Simulation summary

At the hybrid DFT (HSE06) level, TaLi₇O₆ (R3, rhombohedral) ([112̄0]–[11̄00] shear strain: +4.5%) shows a theoretical band gap of 6.12 eV.